{"compound": "Ni(EtCp)2 adsorbed on Al/Ni-terminated NiAl(110) precovered with 7.3 CH3 per nm²", "system": "1.64 nm² cell", "method": "rev-vdW-DF2", "remark": "this method missed its lab check on clean surfaces", "surface binding energy of the adsorbate, Eb (negative if bound) [eV]": -0.76, "ΔE_ads relative to the clean surface (positive = weaker adsorption) [eV]": 0.28}
{"compound": "MeCp-precovered Rh(211) (1.7 ligands/nm²) with adsorbed CH₃OH", "system": "supercell area of 1.78 nm²", "method": "rev-vdW-DF2", "remark": "this method missed its lab check on clean surfaces; the layer has a lower arrangement that the search missed", "surface binding energy of the adsorbate, Eb (negative if bound) [eV]": -0.80}
{"compound": "N₂H₄ adsorbed on Ru(0001) precovered with 1.3 chd per nm²", "system": "1.59 nm² cell, chd: 1,3-cyclohexadiene", "method": "RPBE//rev-vdW-DF2", "remark": "the same calculation in rev-vdW-DF2 missed its lab check on clean surfaces; the search may have missed a lower arrangement of the layer", "surface binding energy of the adsorbate, Eb (negative if bound) [eV]": -0.45}
{"compound": "tmeda adsorbed on Si-terminated NiSi2(111) precovered with 15.6 Ni per nm²", "system": "1.15 nm² cell, tmeda: tetramethylethylenediamine", "method": "rev-vdW-DF2", "remark": "this method missed its lab check on clean surfaces", "surface binding energy of the adsorbate, Eb (negative if bound) [eV]": -2.23, "ΔE_ads relative to the clean surface (positive = weaker adsorption) [eV]": -0.71}
{"compound": "NO adsorbed on a silicon-terminated CoSi₂(111) slab precovered with 5.4 nitrogen atoms per nm²", "system": "supercell area of 1.12 nm²", "method": "rev-vdW-DF2", "remark": "this method missed its lab check on clean surfaces; the surface itself rearranges; the layer rearranges into a higher form than its reference, and a lower one may exist; the layer has a lower arrangement that the search missed; may include a further rebuilding of the surface; the layer is metastable", "surface binding energy of the adsorbate, Eb (negative if bound) [eV]": -2.47}
{"compound": "CH₃ on Al/Rh-terminated RhAl(110) in the presence of preadsorbed phosphorus (5.9 × 10¹⁴ atoms/cm²)", "system": "supercell area of 1.01 nm²", "method": "rev-vdW-DF2", "remark": "this method missed its lab check on clean surfaces", "surface binding energy of the adsorbate, Eb (negative if bound) [eV]": -2.58, "ΔE_ads relative to the clean surface (positive = weaker adsorption) [eV]": -0.65}
{"compound": "hexafluorobutadiene adsorbed on bare hexagonal La2O3(0001)", "system": "associative (non-dissociative) adsorption at 0.83 nm⁻²", "method": "ωB97M-V//r2SCAN+rVV10", "remark": "not checked against measurements; at best metastable, as a reacted form is lower in r2SCAN+rVV10", "adsorption energy, negative when adsorption is favourable [eV]": -1.99}
{"compound": "SiMe4 adsorbed on hydroxylated bixbyite In2O3(111), with 3.4 bridging OH per nm²", "system": "coverage 0.56 per nm², intact", "method": "ωB97M-V//r2SCAN+rVV10", "remark": "not checked against measurements", "adsorption energy, negative when adsorption is favourable [eV]": -0.62}
{"compound": "Al(CH3)3 adsorbed on Al/Cu-terminated θ-CuAl2(101)", "method": "rev-vdW-DF2", "remark": "this method missed its lab check; some starts fell apart, so it may be short-lived", "surface binding energy of the adsorbate, Eb (negative if bound) [eV]": -0.87, "formation energy relative to Al(s), CH₄(g) and H₂(g) [eV]": 1.14}
{"compound": "H₂O on F/Mo(321) at an F precoverage of 10.8 atoms/nm²", "system": "supercell area of 1.11 nm²", "method": "optB88-vdW//rev-vdW-DF2", "remark": "the same calculation in rev-vdW-DF2 missed its lab check on clean surfaces", "surface binding energy of the adsorbate, Eb (negative if bound) [eV]": -0.49}
{"compound": "ScCp2Cl adsorbed on Al/Sc-terminated Al3Sc(111) precovered with 15.3 Al per nm²", "system": "supercell area of 2.03 nm²", "method": "optB88-vdW//rev-vdW-DF2", "remark": "the same calculation in rev-vdW-DF2 missed its lab check on clean surfaces; the surface itself rearranges; the layer rearranges into a higher form than its reference, and a lower one may exist", "surface binding energy of the adsorbate, Eb (negative if bound) [eV]": -1.92}
{"compound": "Ir(CH₂CHCH₂)(CO)₃ on O/Ir(211) at an O precoverage of 7.7 atoms/nm²", "system": "supercell area of 1.82 nm²", "method": "r2SCAN+rVV10//rev-vdW-DF2", "remark": "the same calculation in rev-vdW-DF2 missed its lab check on clean surfaces; an adsorbed state may be short-lived; it may split as it lands", "surface binding energy of the adsorbate, Eb (negative if bound) [eV]": -2.99, "ΔE_ads relative to the clean surface (positive = weaker adsorption) [eV]": 1.73}